| Formula | Space group | System | Functional | Result |
|---|---|---|---|---|
| Sr2AlO3H | I4mm | +3% biaxial strain in the (110) plane, other dimensions held | DFT-PBEsol | lowest zone-center optical phonon frequency (negative if imaginary) 108.1 cm⁻¹; mean high-frequency relative permittivity 3.851; direction-averaged n(0) 1.962 |
| trigonal Nb2MoRu9 | P-3m1, trigonal | - | PET-MAD-S 1.6 (machine-learned potential) | lowest zone-center optical phonon frequency (negative if imaginary) 89.67 cm⁻¹ |
| HfCuGe | P63/mmc | - | DFT-r2SCAN | lowest zone-center optical phonon frequency (negative if imaginary) 67.43 cm⁻¹ |
| T′-lanthanum copper oxide | - | - | BEEF-vdW | lowest zone-center optical phonon frequency (negative if imaginary) 106.4 cm⁻¹ |
| tetragonal CsAgC2 | P4/mmm, tetragonal | - | DFT-PBEsol | lowest zone-center optical phonon frequency (negative if imaginary) 29.78 cm⁻¹; mean high-frequency relative permittivity 3.318; direction-averaged n(0) 1.821; birefringence Δn (ne − no) 0.452 |
| hexagonal LiPtGa | P63/mmc, hexagonal | with the lattice vectors of ZrPtGa | PET-OMat-S (machine-learned potential) | lowest zone-center optical phonon frequency (negative if imaginary) -67.00 cm⁻¹ |
| tetragonal KNaMg2As2 | P4mm, tetragonal | - | DFT (LDA) | lowest zone-center optical phonon frequency (negative if imaginary) 89.61 cm⁻¹ |
| trigonal Mg2PbS3 | P-3m1, trigonal | +2% equibiaxial strain in (0001) | DFT-r2SCAN | lowest zone-center optical phonon frequency (negative if imaginary) 66.29 cm⁻¹; lattice thermal conductivity (κxx + κyy + κzz)/3 at room temperature 1.757 W/(m K); lattice thermal conductivity κ⊥ (normal to c) at room temperature 1.811 W/(m K); c-axis component of the lattice thermal conductivity tensor at room temperature 1.647 W/(m K); directionally averaged lattice thermal conductivity at room temperature without isotope scattering 1.764 W/(m K) |
| orthorhombic Ti2VMoN2 | Imm2, orthorhombic | - | PET-OMAD-S (machine-learned potential) | lowest zone-center optical phonon frequency (negative if imaginary) 150.9 cm⁻¹ |
| tetragonal Rb2MnCl4Br2 | I4/mmm, tetragonal | with the lattice vectors of K2MnCl4Br2 | PET-OMat-S (machine-learned potential) | lowest zone-center optical phonon frequency (negative if imaginary) 30.30 cm⁻¹ |
| CoSb2-type iridium dinitride | - | +2.4% equibiaxial strain in (010) | DFT-PBEsol | lowest zone-center optical phonon frequency (negative if imaginary) 166.7 cm⁻¹ |
| tetragonal Cd5OSe4 | I-4m2, tetragonal | - | DFT-HSE06 | lowest zone-center optical phonon frequency (negative if imaginary) 32.58 cm⁻¹ |
| triclinic AuGaTe2 | P1, triclinic | +1% equibiaxial strain in (001) | PET-OMat-S+D3(BJ) (machine-learned potential) | lowest zone-center optical phonon frequency (negative if imaginary) 26.49 cm⁻¹ |
| orthorhombic HfSn2 | Cmcm, orthorhombic | -0.75% equibiaxial strain in (001) | DFT-HSE06 | lowest zone-center optical phonon frequency (negative if imaginary) 63.30 cm⁻¹ |
| tetragonal YTa2Ni2 | I4/mmm, tetragonal | - | DFT-HSE06 | lowest zone-center optical phonon frequency (negative if imaginary) -95.66 cm⁻¹ |
| In4NAs3 | Amm2 | -2.25% biaxial strain in the (001) plane, other dimensions held | DFT-HSE06 | lowest zone-center optical phonon frequency (negative if imaginary) 32.33 cm⁻¹ |